## ordered W0.75Mo0.25O2 (Cm), neutral vacant O site (Va_O) (site 4 of 8), 36-atom cell, chemical potentials of the pure elements
PBEsol results
E_f: 5.15 eV

## Pd6AgBi (P4/mmm)
PET-OMat-S (machine-learned potential) results
C44: 49.55 GPa
ν_VRH: 0.390
vL (polycrystal): 3.838 km s⁻¹
isotropic aggregate VS: 1.630 km s⁻¹
Debye temperature derived from elastic moduli: 214.5 K

## silver(I) tricyanomethanide (AgC4N3) (Ima2), B on the C site (B_C) (site 3 of 3), substituted fraction x = 1/32
r²SCAN results
net spin magnetization integrated over the cell: 1 μB
maximum atom-resolved spin moment: 0.196 μB

## intermetallic Rh3Al4 (0001) (R-3m), 13.4 Å thick
PBEsol results
E_surf: 1.63 J/m2